DFT results

According to RPBE//rev-vdW-DF2, NH2 overlayer on TiN(100) with both N and Ti exposed (simulation cell of 1.07 nm² in the surface plane) (remark: not checked against measurements) has a mean reaction energy per adsorbate for forming the adlayer from NH3(g) and H2(g), at 0.9 nm⁻² of -0.01 eV, a mean reaction energy per adsorbate for forming the adlayer from NH3(g) and H2(g), at 3.7 nm⁻² of -0.04 eV, a mean reaction energy per adsorbate for forming the adlayer from NH3(g) and H2(g), at 5.6 nm⁻² of -0.02 eV, a mean reaction energy per adsorbate for forming the adlayer from NH3(g) and H2(g), at 7.5 nm⁻² of 0.05 eV, a mean reaction energy per adsorbate for forming the adlayer from NH3(g) and H2(g), at 9.3 nm⁻² of 0.14 eV and a mean reaction energy per adsorbate for forming the adlayer from NH3(g) and H2(g), at 11.2 nm⁻² of 0.22 eV. According to r²SCAN-D4//ωB97X-D3(BJ), gaseous WMe3 (name: trimethyltungsten) (remark: not checked against measurements; a ground state's spin is unsure) has an IE_ad of 6.82 eV. According to r²SCAN+rVV10, the tetragonal polymorph of ZrO2 (P42/nmc) with titanium replacing 9.38% of the host cations (zero stress, one Zr29Ti3O64 special quasirandom structure (SQS)) has an ECN(Ti) of 4.3, a mean bond length around Ti of 1.885 angstrom, an ECN(Zr) of 6.5, a mean bond length around Zr of 2.145 angstrom, an ECN(O) of 3.1 and a mean bond length around O of 2.113 angstrom. At the r²SCAN with semicore states level, a Ga atom (bonded to 4 O at 1.81 to 1.92 Å) in InGaZnO4 in a low-density amorphous state at 5.24 g/cm³ (defect-free quenched configuration #3) (remark: such values missed their lab check; a learned potential made the glass) shows a ⁷¹Ga quadrupolar coupling constant C_Q of 27.6 MHz. At the r²SCAN + Boltzmann transport with a constant mean free path level, La3PbC (Pm-3m) (r2SCAN structure) (remark: this method missed its lab check) shows a 295 K Hall concentration (unsigned, from the mean Hall coefficient) of 0.749 ×10²² cm⁻³ and a Hall mobility per nm of mean free path at 295 K of 3.34 cm2/V·s. At the RPBE on rescaled r²SCAN geometries level, an isolated 4.97 nm thick (0001) slab of WC (tungsten carbide) (P-6m2, hexagonal) (35-layer slab, W-terminated on both sides) (remark: its bands differ slightly from the self-consistent ones) shows an electronic density of states at the Fermi energy, N(E_F) of 0.166 states/(eV atom). At the r²SCAN+rVV10 level, the reaction H* + H* → H2(g) (recombinative desorption) at neighbouring atoms of two dimers in one row (Si-H and Si-H) on H-covered Si(001)-2×1, with one Ga atom just under the site (2.36 nm² cell) shows a change in activation barrier due to zero-point energy of -0.12 eV and a zero-point correction to ΔE_rxn, to the separated products of -0.13 eV. At the HISS level, N_O in amorphous In-Ga-Zn-O (In:Ga:Zn = 2:1:3) (at an O site with original bond lengths of 1.88 and 1.92 Å (Zn–O) and 2.04 Å (In–O), E_F at the CBM, relative to ½N2 and ½O2) (remark: a learned potential made the glass; not checked against measurements, and a related check on crystals missed; one site in one model; includes a lasting rearrangement of the glass) shows a charged-state formation energy (q = +1) of 4.93 eV. At the ωB97M-V/SMD//B3LYP-D4 level, H3PO4(aq) + SiH2(SiH3)2(aq) → P(O)(OH)2(OSiH(SiH3)2)(aq) + H2(aq) (1 M undissociated species in pure water, implicit solvent only) (remark: checked against only a few measurements) shows a Δ_rG(25 °C) of -39.3 kJ mol⁻¹ and an E_el(products) − E_el(reactants) of -48.2 kJ mol⁻¹. According to r²SCAN+rVV10, one Pt adatom on free-standing monolayer 1H-MoS2 with a 21.8° pentagon/heptagon tilt grain boundary (S-S bonded) (remark: this method missed its lab check) has a −ΔE_ads at the most stable site, relative to the free atom of 6.17 eV, a penetration transition-state energy vs. free atom of -4.34 eV, an adsorption energy at the most stable site relative to bulk Pt, negative if more stable than the bulk of -0.06 eV, an E_TS for penetration vs. bulk Pt of 1.77 eV, a ΔE at the most stable site, relative to an adatom on the defect-free sheet of -3.05 eV and a relative energy of the pass-through transition state (zero: adatom on pristine sheet) of -1.22 eV. According to r²SCAN + Boltzmann transport, D022 vanadium trialuminide (D0₂₂ phase) (remark: this method missed its lab check) has an electron mean free path in the a direction at 295 K, as the ρλ product over the electron-phonon resistivity of 29.9 nm, an electron mean free path in the c direction at 295 K, as the ρλ product over the electron-phonon resistivity of 24.1 nm, an electron mean free path along [100], weighted by contribution to the current, at 295 K of 49.2 nm and a current-weighted electron mean free path along the c axis at 295 K of 46.3 nm. At the rev-vdW-DF2 level, Ti in place of one Si atom in the top plane of the Si-terminated MnP-type RhSi(011) surface (axes b < a < c) (remark: this method missed its lab check on pure metals) shows an energy to replace one silicon atom with titanium using the elemental solids as reservoirs of 0.69 eV and a solute segregation energy (zero at the corresponding site 4.2 Å deep, negative where this site is more stable) of -0.37 eV.